| Compound | Space group | Functional | Remark | Lattice parameter a [Å] | Lattice constant c [Å] |
|---|---|---|---|---|---|
| Cr2Hf2C3 | R3m | DFT-PBEsol | doubtful | 3.149 | 27.49 |